tetragonal (P42/nmc) ZrO2 with Ga on 3.12% of the cation sites, Sc on 3.12% of the cation sites and compensating vacancies on 1.56% of the O sites, stress-free, one quasi-random Zr30GaScO63 cell / LDA (remark: not checked against measurements) / smallest of the three pseudocubic lattice parameters 5.028 Å / b_pc (a_pc ≤ b_pc ≤ c_pc) 5.029 Å / longest pseudocubic lattice parameter 5.082 Å
tetragonal P42/nmc Hf0.5Zr0.5O2 with Al and Ta substituting 12.5% and 12.5% of the cations, respectively, stress-free, one quasi-random Hf12Zr12Al4Ta4O64 cell / HSE06 (remark: not checked against measurements; the tetragonal cell is distorted, and is tetragonal only on average) / smallest of the three pseudocubic lattice parameters 5.023 Å / b_pc (a_pc ≤ b_pc ≤ c_pc) 5.058 Å / longest pseudocubic lattice parameter 5.244 Å
undoped tetragonal Hf0.25Zr0.75O2 (P42/nmc) with charge-uncompensated vacancies on 6.25% of O sites, stress-free, one quasi-random Zr24Hf8O60 cell / LDA (remark: not checked against measurements) / smallest of the three pseudocubic lattice parameters 5.012 Å / b_pc (a_pc ≤ b_pc ≤ c_pc) 5.022 Å / longest pseudocubic lattice parameter 5.088 Å
vacancy-compensated Sb-doped Hf0.5Zr0.5O2 (monoclinic, P21/c) with 12.5% Sb on cation sites and 3.12% vacancies on O sites, stress-free, one quasi-random Hf14Zr14Sb4O62 cell / r2SCAN+rVV10 (remark: not checked against measurements) / smallest of the three pseudocubic lattice parameters 5.160 Å / b_pc (a_pc ≤ b_pc ≤ c_pc) 5.173 Å / longest pseudocubic lattice parameter 5.382 Å
vacancy-compensated Nd-doped HfO2 (monoclinic, P21/c) with 6.25% Nd on cation sites and 1.56% vacancies on O sites, clamped to the polar phase's (001) plane at +2% biaxial strain, in its own lowest orientation, one quasi-random Hf30Nd2O63 cell / r2SCAN (remark: not checked against measurements) / smallest of the three pseudocubic lattice parameters 5.155 Å / b_pc (a_pc ≤ b_pc ≤ c_pc) 5.158 Å / longest pseudocubic lattice parameter 5.380 Å
HfO2:Ti (Pca2₁, Ti on 6.25% of cation sites), clamped to the polar phase's (111) plane at +3% biaxial strain, in its own lowest orientation, one quasi-random Hf30Ti2O64 cell / LDA (remark: not checked against measurements) / smallest of the three pseudocubic lattice parameters 5.019 Å / b_pc (a_pc ≤ b_pc ≤ c_pc) 5.024 Å / longest pseudocubic lattice parameter 5.250 Å
tetragonal (P42/nmc) HfO2 with Si on 6.25% of the cation sites, with the dopants filling adjacent cation planes in turn, normal to the polar phase's c axis, stress-free, Hf30Si2O64 cell / LDA (remark: not checked against measurements; the tetragonal cell is distorted, and is tetragonal only on average) / smallest of the three pseudocubic lattice parameters 4.981 Å / b_pc (a_pc ≤ b_pc ≤ c_pc) 5.003 Å / longest pseudocubic lattice parameter 5.127 Å
Al:ZrO2 in the antipolar Pbca phase, 6.25 cation% Al, with compensating V_O on 1.56% of O sites, clamped to the polar phase's (001) plane at +1% biaxial strain, in its own lowest orientation, one quasi-random Zr30Al2O63 cell / LDA (remark: not checked against measurements) / smallest of the three pseudocubic lattice parameters 4.935 Å / b_pc (a_pc ≤ b_pc ≤ c_pc) 5.050 Å / longest pseudocubic lattice parameter 5.242 Å
antipolar orthorhombic (Pbca) Hf0.5Zr0.5O2 with Ca on 3.12% of the cation sites and compensating vacancies on 1.56% of the O sites, stress-free, one quasi-random Zr16Hf15CaO63 cell / LDA (remark: not checked against measurements) / smallest of the three pseudocubic lattice parameters 4.972 Å / b_pc (a_pc ≤ b_pc ≤ c_pc) 5.038 Å / longest pseudocubic lattice parameter 5.199 Å
Hf0.5Zr0.5O2 with the antipolar Pbca structure, clamped to the polar phase's (111) plane at +3% biaxial strain, in its own lowest orientation, one quasi-random Hf16Zr16O64 cell / LDA (remark: not checked against measurements) / smallest of the three pseudocubic lattice parameters 5.046 Å / b_pc (a_pc ≤ b_pc ≤ c_pc) 5.071 Å / longest pseudocubic lattice parameter 5.256 Å
monoclinic (P21/c) Hf0.5Zr0.5O2 with Ti on 6.25% of the cation sites, clamped to the polar phase's (001) plane at 0% biaxial strain, in its own lowest orientation, one quasi-random Hf15Zr15Ti2O64 cell / r2SCAN (remark: not checked against measurements) / smallest of the three pseudocubic lattice parameters 5.031 Å / b_pc (a_pc ≤ b_pc ≤ c_pc) 5.265 Å / longest pseudocubic lattice parameter 5.275 Å
polar o-Hf0.5Zr0.5O2 with 6.25% of the cations replaced by Y and 1.56% of the O sites left vacant as compensation, clamped to the polar phase's (001) plane at -3% biaxial strain, in its own lowest orientation, one quasi-random Hf15Zr15Y2O63 cell / LDA (remark: not checked against measurements) / smallest of the three pseudocubic lattice parameters 4.862 Å / b_pc (a_pc ≤ b_pc ≤ c_pc) 5.051 Å / longest pseudocubic lattice parameter 5.272 Å
ZrO2 in the antipolar Pbca structure with a cation-site Sn doping level of 3.12%, stress-free, one quasi-random Zr31SnO64 cell / PBEsol (remark: not checked against measurements) / smallest of the three pseudocubic lattice parameters 5.022 Å / b_pc (a_pc ≤ b_pc ≤ c_pc) 5.071 Å / longest pseudocubic lattice parameter 5.247 Å
antipolar orthorhombic (Pbca) Hf0.5Zr0.5O2 with Ca on 3.12% of the cation sites and compensating vacancies on 1.56% of the O sites, clamped to the polar phase's (001) plane at +3% biaxial strain, in its own lowest orientation, one quasi-random Zr16Hf15CaO63 cell / r2SCAN+rVV10 (remark: not checked against measurements) / smallest of the three pseudocubic lattice parameters 4.905 Å / b_pc (a_pc ≤ b_pc ≤ c_pc) 5.196 Å / longest pseudocubic lattice parameter 5.411 Å
Ni:ZrO2 in the antipolar Pbca phase, 3.12 cation% Ni, with compensating V_O on 1.56% of O sites, stress-free, one quasi-random Zr31NiO63 cell / LDA (remark: not checked against measurements) / smallest of the three pseudocubic lattice parameters 4.982 Å / b_pc (a_pc ≤ b_pc ≤ c_pc) 5.041 Å / longest pseudocubic lattice parameter 5.203 Å
tetragonal (P42/nmc) ZrO2 with Zn on 3.12% of the cation sites and compensating vacancies on 1.56% of the O sites, clamped to the polar phase's (111) plane at +2% biaxial strain, in its own lowest orientation, one quasi-random Zr31ZnO63 cell / PBEsol (remark: not checked against measurements; the tetragonal cell is distorted, and is tetragonal only on average) / smallest of the three pseudocubic lattice parameters 5.094 Å / b_pc (a_pc ≤ b_pc ≤ c_pc) 5.111 Å / longest pseudocubic lattice parameter 5.221 Å
Hf0.5Zr0.5O2, tetragonal, S.G. P42/nmc, 6.25% of cation sites occupied by Ti, stress-free, one quasi-random Hf15Zr15Ti2O64 cell / HSE06 (remark: not checked against measurements; the tetragonal cell is distorted, and is tetragonal only on average) / smallest of the three pseudocubic lattice parameters 5.063 Å / b_pc (a_pc ≤ b_pc ≤ c_pc) 5.065 Å / longest pseudocubic lattice parameter 5.215 Å
polar o-phase (Pca21) HfO2 containing uncompensated O vacancies at a site concentration of 3.12%, clamped to the polar phase's (111) plane at -2% biaxial strain, in its own lowest orientation, Hf32O62 cell / r2SCAN+rVV10 (remark: not checked against measurements) / smallest of the three pseudocubic lattice parameters 4.979 Å / b_pc (a_pc ≤ b_pc ≤ c_pc) 4.987 Å / longest pseudocubic lattice parameter 5.181 Å
monoclinic (P21/c) Hf0.5Zr0.5O2 with Y on 12.5% of the cation sites and compensating vacancies on 3.12% of the O sites, clamped to the polar phase's (001) plane at 0% biaxial strain, in its own lowest orientation, one quasi-random Hf14Zr14Y4O62 cell / LDA (remark: not checked against measurements) / smallest of the three pseudocubic lattice parameters 5.036 Å / b_pc (a_pc ≤ b_pc ≤ c_pc) 5.195 Å / longest pseudocubic lattice parameter 5.266 Å
polar o-ZrO2 with 6.25% of the cations replaced by Gd and 1.56% of the O sites left vacant as compensation, clamped to the polar phase's (001) plane at +3% biaxial strain, in its own lowest orientation, one quasi-random Zr30Gd2O63 cell / LDA (remark: not checked against measurements) / smallest of the three pseudocubic lattice parameters 4.936 Å / b_pc (a_pc ≤ b_pc ≤ c_pc) 5.194 Å / longest pseudocubic lattice parameter 5.372 Å
vacancy-compensated Ba-doped Hf0.5Zr0.5O2 (monoclinic, P21/c) with 9.38% Ba on cation sites and 4.69% vacancies on O sites, stress-free, one quasi-random Zr15Hf14Ba3O61 cell / HSE06 (remark: not checked against measurements) / smallest of the three pseudocubic lattice parameters 5.184 Å / b_pc (a_pc ≤ b_pc ≤ c_pc) 5.257 Å / longest pseudocubic lattice parameter 5.346 Å
antipolar orthorhombic (Pbca) ZrO2 with Y on 12.5% of the cation sites and compensating vacancies on 3.12% of the O sites, stress-free, one quasi-random Zr28Y4O62 cell / LDA / smallest of the three pseudocubic lattice parameters 5.050 Å / b_pc (a_pc ≤ b_pc ≤ c_pc) 5.092 Å / longest pseudocubic lattice parameter 5.188 Å
monoclinic (P21/c) Hf0.5Zr0.5O2 with Al on 12.5% of the cation sites, Si on 6.25% of the cation sites and compensating vacancies on 3.12% of the O sites, stress-free, one quasi-random Hf13Zr13Al4Si2O62 cell / PBEsol (remark: not checked against measurements) / smallest of the three pseudocubic lattice parameters 5.083 Å / b_pc (a_pc ≤ b_pc ≤ c_pc) 5.107 Å / longest pseudocubic lattice parameter 5.308 Å
monoclinic (P21/c) Hf0.5Zr0.5O2 with Ce on 6.25% of the cation sites, clamped to the polar phase's (001) plane at +3% biaxial strain, in its own lowest orientation, one quasi-random Hf15Zr15Ce2O64 cell / r2SCAN+rVV10 (remark: not checked against measurements) / smallest of the three pseudocubic lattice parameters 5.119 Å / b_pc (a_pc ≤ b_pc ≤ c_pc) 5.219 Å / longest pseudocubic lattice parameter 5.428 Å